Calculated properties

Pd$_2$Rb$_3$CsH$_4$ in #38 by PBEsol → K$_0$ 16 GPa
In$_2$Sc$_6$O in #225 by MACE-MPA-0 (machine-learned potential) → K$_0$ 73 GPa
VTiO$_4$ in #109 by PBEsol → K$_0$ 217 GPa
vanadium monoboride in #62 by r2SCAN → K$_0$ 287 GPa
CdCu$_2$GeSSe$_3$ in #8 by PET-OMat-S (machine-learned potential) → K$_0$ 59 GPa
CoAl$_2$PtIr$_2$ in #139 by PET-OMat-S (machine-learned potential) → K$_0$ 209 GPa
BiInAu in #156 by r2SCAN → K$_0$ 69 GPa
Al$_5$Ni$_2$Co$_2$Ru in #8 by MACE-MPA-0 (machine-learned potential) → K$_0$ 181 GPa